crystal, symmetry, functional, remark, result
Cu2LiSbS4, I-42m, r²SCAN, -, "hole effective mass in the ab plane 0.80 m_e; m*h,∥c 0.95 m_e"
V4MgO10, P-1, r2SCAN+U, -, max. atomic-sphere spin moment ms 0.68 μB
C7H8O2, P21/c, r2SCAN+rVV10 shifted to the HSE06 gap, -, refractive index n for 589 nm light polarised almost normal to the a–b plane 1.58; index of refraction at 589 nm along a principal axis tilted 4° from a 1.67; refractive index along the b axis at 589 nm 1.72
GaPt2Mg3Li2, P-4m2, r²SCAN, -, hyperbolic bandwidth 0.00 eV; interband ε2 averaged over 800–2500 nm 39
Zn8Au5Pt, I-4, r²SCAN, -, "absorption cross section per particle volume (C_abs/V) for a small sphere immersed in water, 400 to 700 nm 12 μm²/μm³; absorption cross section per particle volume (C_abs/V) for a small sphere immersed in water, 700 to 1350 nm 1.8 μm²/μm³"
Fr3B12H12I, R-3m, r²SCAN, -, electron density-of-states effective mass 0.40 m_e; effective density of states in the conduction band at 300 K 6.3e+18 cm⁻³; energy offset of the second conduction band from the first 0.72 eV; effective mass (holes) 1.4 m_e; valence-band density-of-states effective mass 11 m_e; effective density of states at the valence band edge at 300 K 9.3e+20 cm⁻³
Mn5Ta4Ti, P4/mmm, r²SCAN, -, density of states at the Fermi level with spin-orbit coupling 0.41 per eV per atom; cohesion energy calculated with SO coupling 5.22 eV/atom
Zr4C3O, Cmmm, r²SCAN, "metallic, and in good metals electrons carry most of the heat", Wiedemann–Franz estimate of κe at T = 300 K 42 W m⁻¹ K⁻¹; bulk modulus divided by modulus of rigidity 1.39; longitudinal speed of sound 8.12 km s⁻¹; S-wave velocity VS 4.93 km s⁻¹; mean sound speed 5.44 km s⁻¹; Debye temperature 692 K; theoretical minimum κL 1.8 W m⁻¹ K⁻¹
PbC10N2H8Br2, C2/m, r2SCAN+rVV10, -, CB effective mass mn* within the layers 3.5 m_e; electron density-of-states effective mass 3.5 m_e; effective density of states in the conduction band at 300 K 1.6e+20 cm⁻³; energy offset of the second conduction band from the first 1.18 eV; effective mass (holes) 2.7 m_e; effective hole mass in the layer plane 2.2 m_e
CrMn3Se6, R3, r²SCAN, -, dNN(Cr–Se) 2.53 angstrom; dNN(Mn–Se) 2.55 angstrom
Al4ZnPd3La2, P-4m2, r²SCAN, -, magnitude of the Zn quadrupole coupling constant 8.91 MHz; maximum zinc nuclear quadrupole resonance (NQR) frequency 2.67 MHz
Pt5Ni7, P1, HSE06, -, calculated bandgap energy 0.00 eV